Formula & Symmetry & Case & Functional & Remark & Result & expt. \\
\hline
tetragonal HgMgS$_2$ & P-4m2 & - & PBEsol & - & hole mass (harmonic mean over directions) 0.342 m_e; shear modulus (Hill average) 16.69 GPa; Young's modulus (Hill average) 45.74 GPa; elastic constant C11 90.07 GPa; elastic constant C12 38.80 GPa & - \\
ScGaN2 & R-3m & on the lattice of ScInN2 & PW91 & - & hole mass (harmonic mean over directions) 0.595 m_e & - \\
rock-salt AgCl & Fm-3m & at 4 GPa & PBEsol & - & hole mass (harmonic mean over directions) 0.581 m_e; shear modulus (Hill average) 7.67 GPa; Young's modulus (Hill average) 22.28 GPa; elastic constant C11 115.3 GPa; elastic constant C12 58.27 GPa & AgCl (Fm-3m) at ambient pressure: Young's modulus = 20 GPa, C11 = 59.6 GPa (single crystal); AgCl (cubic, Fm-3m) at ambient pressure: C12 = 36.1 GPa (single crystal, 298 K); AgCl (rock salt, Fm-3m) at ambient pressure: shear modulus = 8.1 GPa (300 K, Hill average of single-crystal constants, ultrasonic pulse) \\
cubic Li$_5$Na$_3$O$_4$ & P-43m & - & PBEsol & doubtful & hole mass (harmonic mean over directions) 1.566 m_e & - \\